Computed values

Crystal & Space group & Theory & Isochoric specific heat at 298 K [J/(g K)] \\
\hline
Ba$_2$FeGe$_2$O$_7$ & P$\bar{4}$2$_1$m & r2SCAN+U & 0.400 \\
Hg(NH2)Cl & Pmma & r2SCAN+rVV10 & 0.291 \\
perovskite YTiO$_3$ & Pnma & r2SCAN+U & 0.532 \\
Se2S & P21 & r2SCAN+rVV10 & 0.367 \\
ZnSiAsP & I2$_1$2$_1$2$_1$ & DFT-r2SCAN & 0.434 \\
Sr$_2$Fe$_3$O$_3$Se$_2$ & Pbam & DFT-r2SCAN & 0.410 \\
MgCdS$_2$ & I$\bar{4}$2d & DFT-r2SCAN & 0.448 \\
CsTbCdSe$_3$ & Cmcm & r2SCAN+rVV10 & 0.227 \\
Ge$_3$F$_8$ & P2$_1$/c & r2SCAN+rVV10 & 0.621 \\
AgCdAlTe$_3$ & Cm & r2SCAN+rVV10 & 0.227 \\
Ca3BN3 & P4/mmm & DFT-r2SCAN & 0.765 \\
Er$_3$CrS$_6$ & Pnnm & DFT-r2SCAN & 0.304 \\
cubic BAs & F-43m & DFT-r2SCAN & 0.397 \\
MgIn2VF6 & Fm-3m & r2SCAN+U & 0.535 \\
CaPt3O6 & Cmmm & DFT-r2SCAN & 0.253 \\
SnGeO4 & Cmmm & DFT-r2SCAN & 0.419 \\
Sr2CaF6 & Immm & DFT-r2SCAN & 0.611 \\
BaBi$_2$F$_8$ & C2/m & DFT-r2SCAN & 0.355 \\
MgInAlSe$_4$ & I$\bar{4}$ & r2SCAN+rVV10 & 0.334 \\
SrVMoO$_6$ & P1 & r2SCAN+U & 0.510 \\
AlAsO$_4$ & Cmmm & DFT-r2SCAN & 0.577 \\
Tl$_2$GeS$_3$ & P$\bar{1}$ & r2SCAN+rVV10 & 0.241 \\
Ca2Co3O8 & P-1 & r2SCAN+U & 0.603 \\
Ba$_2$GdCl$_7$ & P2$_1$/c & r2SCAN+rVV10 & 0.351 \\
RbLaF4 & Pnma & DFT-r2SCAN & 0.454 \\
MgCdSe$_2$ & Pc & r2SCAN+rVV10 & 0.320 \\
K$_2$FeP$_2$O$_7$ & P$\bar{4}$2$_1$m & r2SCAN+U & 0.680 \\
Ta$_2$Ir$_2$InSb & I$\bar{4}$2d & DFT-r2SCAN & 0.145 \\
ZnCoTi(PO$_4$)$_3$ & R3c & r2SCAN+U & 0.648 \\
CaBiO$_3$ & R3 & DFT-r2SCAN & 0.350 \\
ScMoO$_4$ & Pbcn & r2SCAN+U & 0.551 \\
Mg$_2$ScTaO$_6$ & R3 & DFT-r2SCAN & 0.502 \\